First-principles data

compound, symmetry, case, functional, remark, result
bare Cu(111) surface, -, "surface Cu atom (bonded to H and 9 Cu; level with the adsorbate-free surface's top heavy atom; one of 3 alike) beside the adsorbed product of the step NMe2* → MeN=CH2* + H* (earlier: NMe2 is adsorbed alone), at a coverage of 1.14/nm²", r2SCAN on r2SCAN+rVV10 geometries, the product may have lower forms, ground-state partial charge on Cu from Bader analysis 0.06 e; atoms-in-molecules (AIM) charge on Cu with the core vacancy present and its charge counted 0.55 e; highest minus lowest initial-state Cu 2p3/2 core-level shift (CLS) among like atoms 0.06 eV
HfZrO4, Pc, "N on O's site next to N on O's site, an ordered alloy, in its lowest form at each charge", HSE06 hybrid DFT, the spin is unsure; its two charges lie on unlike sites or axes; not checked against measurements, "(3+/2+) CTL above the VBM 1.98 eV; pressure derivative of the (+3/+2) level position above the valence-band maximum -28 meV/GPa; d(EC − ET)/dp, +3/+2 level 39 meV/GPa"
amorphous InGaO_x (In/Ga = 2/1), -, "O atom (bonded to 1 In and 2 Ga at 1.89 to 2.12 Å), pristine structure from quench run 3", LAK on r2SCAN geometries, such values missed their lab check; a learned potential made the glass, ¹⁷O quadrupolar coupling constant C_Q 5.04 MHz
Ge(001)-(2×1) slab with the remaining surface sites passivated by chlorine, -, "band of the antisymmetric Si-H stretch of SiH3 bonded to Ge (2 modes per cell) at the reacting site after the step SiH4(g) → SiH3* + H* (at the two atoms of one dimer (bare Ge and bare Ge)), lateral cell size 2.6 nm²", DFT (PBEsol), the product may have lower forms, mean internuclear distance r of the bonds taking part in the stretch 1.493 Å
Re (rhenium), "P6₃/mmc, no. 194", point defect Ca_Re, PBEsol on r2SCAN geometries, not checked against measurements; may not be converged with the cell's size, solution energy of Ca relative to bulk Ca 4.04 eV
Cu_Si defect 2.6 Å beneath the Si/Ti-terminated (0001) surface of Ti₅Si₃, -, -, BEEF-vdW on rescaled rev-vdW-DF2 geometries, the same calculation in rev-vdW-DF2 missed its lab check on pure metals, "substitution energy E_sub (Cu on the Si site, elemental solid reference states) 1.98 eV; segregation energy ΔE_seg referenced to a like site 5.1 Å beneath the surface (negative values favour this site) -0.19 eV"
diamond cubic elemental silicon, -, "point defect Pdᵢ, charge-neutral", r2SCAN + T-matrix and Boltzmann transport, "this method missed its lab check; rough, as an atom is too loosely held to be harmonic", critical defect concentration for a 10% drop in κL at room temperature 2.6e+18 cm^-3; critical defect concentration for a 50% drop in κL at room temperature 5.1e+19 cm^-3
wurtzite gallium mononitride, -, "(Va_N + As_N) complex, net magnetization 0 μB (q = +3), 1 μB (q = +2), metastable geometry for q = +2", r2SCAN + one-dimensional multiphonon theory with HSE06 coupling, "one charge is never the lowest (negative U); one charge would lose its carrier to a band; other routes probably dominate; such values missed their lab check badly, and real capture can be far faster", "electron capture cross-section σn at room temperature via direct multiphonon emission, defect charge q = +3 before capture 4.5e-20 cm²"
single Mo adatom at a close-packed step on the Au(100) surface, -, -, r2SCAN+rVV10, "this method missed its lab check on metal adatoms; probably depends on the cell's size; one such structure, met by chance", "adsorption energy referenced to the free atom, for the incorporated or reconstructed state -4.008 eV"
wurtzite aluminium nitride, -, "(Va_N + Ca_Al) complex, net charge -2 e", r2SCAN meta-GGA, such values missed their lab check, initial-state N 1s core-level binding energy shift relative to the pristine crystal for an atom 3.3 Å from the defect center -1.10 eV; initial-state N 1s core-level binding energy shift relative to the pristine crystal for an atom 3.4 Å from the defect center -1.23 eV; initial-state N 1s core-level binding energy shift relative to the pristine crystal for an atom 3.6 Å from the defect center -0.78 eV; initial-state N 1s core-level binding energy shift relative to the pristine crystal for an atom 3.7 Å from the defect center -1.11 eV; initial-state N 1s core-level binding energy shift relative to the pristine crystal for an atom 3.8 Å from the defect center -0.79 eV
WC (tungsten monocarbide), "P-6m2, no. 187", "Pd solute, element-rich limits at μi = μi(pure element) or where a vacancy formation energy reaches zero, other compounds neglected", RPBE on r2SCAN geometries, the same calculation in r2SCAN missed its lab check, "activation energy for W-vacancy-mediated diffusion at equilibrium under W-rich conditions, referenced to the most stable site 8.99 eV; C-rich equilibrium activation enthalpy of diffusion via V_W, with its most stable site as the zero of energy 8.58 eV"
monoclinic zirconium(IV) oxide, "P2₁/c, no. 14", "point defect Pb_Zr, charge +1, spin 1/2, about C1 symmetry, nucleus: O with 2 Zr at 2.07 to 2.18 Å and 1 Pb at 2.11 Å, 3.03 Å from the atom with the most spin", HSE06 hybrid DFT, -, oxygen-17 hyperfine interaction tensor eigenvalue closest to zero 2.21 MHz; ¹⁷O A-tensor eigenvalue of intermediate magnitude 2.92 MHz; largest-magnitude principal value of the ¹⁷O hyperfine tensor -6.94 MHz; core contribution to the ¹⁷O Fermi contact term 2.26 MHz
RuAl (ruthenium monoaluminide), "Pm-3m, no. 221", "random substitution of aluminum by ruthenium, defect site fraction 11.8/100 overall, 24% on Al sites, FM initial guess, static ions, mean over x, y and z", LDA + Kubo-Greenwood on PBEsol geometries, -, residual electrical resistivity of the up-spin subband alone (initial moments taken as spin up) 260 μΩ·cm; residual electrical resistivity of the down-spin subband alone (initial moments taken as spin up) 260 μΩ·cm
transition state of the gas-phase reaction MoH2Cp2 + Si(OCH3)(OSiH3)3 → MoH(OSi(OSiH3)3)Cp2 + CH4, -, "singlet path, step 2 of 2; second reactant: a molecular model of a methoxy group; surface modeled: silica", ωB97X-D3(BJ), -, imag. freq. (abs. value) 174 cm-1; Mo···C separation in the additional bonding contact between the reactants 2.95 Å; Mo-C MBO (additional reactant–reactant bond) 0.23; Hirshfeld fragment charge (first reactant) 0.72 e
reaction Si2H6* → 2 SiH3* on Ni-terminated δ-Ni2Si(100) (axes b < a < c) precovered with 13.4 Si per nm², -, simulation cell of 1.05 nm² in the surface plane, r2SCAN+rVV10//rev-vdW-DF2, the same calculation in rev-vdW-DF2 missed its lab check on clean surfaces' barriers; the surface itself rearranges, transition-state energy relative to the separately adsorbed products 3.26 eV
"bare (010) surface of NiSi (space group Pnma, b < a and b < c)", -, "surface Ni atom (bonded to H and 4 Si, and to Si of the adsorbate; 0.2 Å above the adsorbate-free surface's top heavy atom) beside intact adsorbed SiH2(NEt2)2, at a coverage of 0.44/nm²", PBEsol ΔSCF on r2SCAN+rVV10 geometries, "its lab check passed, but had no case like this; the thin slab distorts; the surface is metastable, as it has a lower form; its calibration, in a metal, may not carry over", "Ni 2p3/2 core-level binding energy (CLBE, Fermi-level reference, aligned to one measured peak) 853.66 eV"
near-interface Ga_Hf in an a-HfO₂/a-InGaZn₄O₇ stack, -, "1.2 Å into the amorphous HfO2 from interface 2, at a site bonded to 6 O, Fermi level at the VBM of amorphous InGaZn4O7, against α-Ga and hcp Hf", r2SCAN meta-GGA, one site in one model; not converged with the cell's size; not checked against measurements, defect formation energy E_f for q = -1 6.97 eV
the aqueous equilibrium [Co(C3H3O4)(H2O)5]²⁺ ⇌ [Co(C3H2O4)(H2O)4]⁺ + H2O + H⁺, -, "ligand, in any protonation state: malonate", DLPNO-CCSD(T)/CBS//B3LYP-D4 plus ωB97M-V/SMD solvation with no outer waters and a literature proton hydration energy, the same calculation in ωB97M-V/SMD missed its lab check; the method's mean absolute error on like measurements is 4.4 log units, acid dissociation exponent at 25 °C -9.2
amorphous HfO₂ with 6.7 F atoms/nm², -, "surface Hf atom (bonded to 5 O and F, and to O of the adsorbate; 3.3 Å below the adsorbate-free surface's top heavy atom) beside reacted HCOOH (split into CHO2 (on Hf) and H (on O)), at a coverage of 0.84/nm²", HSE06 ΔSCF on r2SCAN+rVV10 geometries, "its lab check passed, but had no case like this; one small patch, and a learned potential made the glass; the surface is metastable, as it has a lower form; other products may be lower; less sure for a transition metal in a compound", Hf 4f7/2 CLS relative to the substrate component 0.67 eV
(001)-oriented polar orthorhombic Hf₀.₅Zr₀.₅O₂ (space group Pca2_1) between short-circuited titanium-terminated TiN(111) electrodes, -, "ordered-alloy film 8 cation planes thick, rock-salt TiN strained to match it, abrupt single-domain model, polarization from the cubic fluorite reference, top interface with W taking the metal sites of the electrode's first plane, P pointing toward the top interface", r2SCAN+rVV10, not checked against measurements, "normal component of the zero-field polarization for the geometry of the film's central layers, measured from centrosymmetric cubic fluorite 59.9 μC/cm2; electric displacement field at the center of the film 61.6 μC/cm2; relative change in out-of-plane lattice spacing from bulk to film center at the same in-plane lattice -0.2 %; mean out-of-plane polar shift between the cation and anion sublattices in the bulk 0.29 Å"
amorphous GaZnO_x (Ga/Zn = 1/1), -, "O atom (of a hydroxyl; neighbours Ga at 1.89 Å (which has 4 O), Ga at 1.92 Å (4 O); H at 0.982 Å; 0.98 Å from the defect) at interstitial H (charge +1; as a hydroxyl; nearest metals Ga at 2.4 Å, Ga at 2.5 Å, Ga at 2.6 Å, Zn at 2.9 Å and Zn at 3.1 Å), broadened by 1 eV, energy scale aligned to the experimental peak of ZnO", LAK with a full core hole on r2SCAN geometries, not checked against measurements; a learned potential made the glass; includes a lasting rearrangement of the glass, "absolute height of the 1st of 2 peaks in the oxygen K-edge absorption spectrum 1.52 Mb; O K-edge XANES peak height (absolute cross section, 2nd of 2 peaks) 1.27 Mb"
otherwise uncovered (110) surface of InSb, -, "reaction CH3* + H* → CH4(g) (recombinative desorption) at two top atoms that face each other across a trough (In-CH3 and Sb-H), 1.80 nm² slab cell", HSE06-D3(BJ)//r2SCAN+rVV10, not checked against measurements, "energy of reaction to the separated products -1.00 eV; reaction energy to the adsorbed products, before desorption -1.24 eV; desorption energy E_des (gaseous product) 0.24 eV"
the gas-phase dissociation Sc(OH)(OiPr)2 → Sc(OiPr)2 + OH, -, -, ωB97M-V//ωB97X-D3(BJ), not checked against measurements, bond dissociation energy (BDE) at 0 K 5.40 eV
α-cristobalite SiO2(101) with 4.9 single silanols per nm², -, "band of the antisymmetric deformation of CH3 bonded to Si (6 modes per cell) at the reacting site before the step O-SiMe3* + BCl3 → O-BCl2* + SiMe3Cl (earlier: SiMe3(NMe2) binds at O-H and loses NMe2 as HNMe2), 1.6 nm² cell", DFT (PBEsol), not checked against measurements, IIR per cell (E ⊥ surface) 12 km/mol